{"formula": "LaSc(BO3)2", "sg": "R-3", "xc": "r2SCAN+U", "heat of formation [eV per atom]": -3.38}